First-principles data

Calculations on a carbon divacancy (v_C–v_C) in 4H-silicon carbide (4H structure, charge state -2, at the carbon site coordinated by 4 silicon atoms at 1.89 Å) with r²SCAN (remark: such values missed their lab check) yield an initial-state C 1s BE shift vs. pristine bulk (one atom, 3.5 Å from defect center) of -0.89 eV, an initial-state C 1s core-level shift (CLS) in binding energy vs. pristine bulk, mean over 2 atoms 4.0 Å from the defect centre of -0.40 eV, an initial-state C 1s BE shift vs. pristine bulk (one atom, 4.1 Å from defect center) of -0.61 eV and an initial-state C 1s BE shift vs. pristine bulk (one atom, 4.6 Å from defect center) of -0.35 eV.